[r2SCAN] cubic NaCaTlPb in No. 216: localized surface plasmon resonance quality factor −ε1/ε2 at 633 nm = 3.6, fraction of incident sunlight absorbed by an opaque specimen = 17 %, daylight transmission at 10 nm thickness = 50 %, average interband ε₂ between 800 and 2500 nm = 112